LiAg3S2 (space group R-3m) was studied in r2SCAN meta-GGA (remark: doubtful: it relaxed to a cell whose proportions differ from the given one's by over 8%), where its wavenumber of the lowest-lying optical phonon at the Brillouin zone centre (negative if imaginary) equals -100.5 1/cm, its relative permittivity εr (electronic contribution, averaged over directions) equals 4.822, its directionally averaged long-wavelength refractive index equals 2.196 and its optical birefringence (extraordinary minus ordinary) equals -0.234.
Al6PAs5 (space group P3m1) was studied in PET-MAD-S 1.6+D3(BJ) (machine-learned potential), where its GH equals 41.36 GPa, its Hill-averaged Young's modulus equals 104.4 GPa, its c11 equals 134.8 GPa, its c12 equals 50.15 GPa, its c13 equals 33.06 GPa and its c33 equals 156.3 GPa.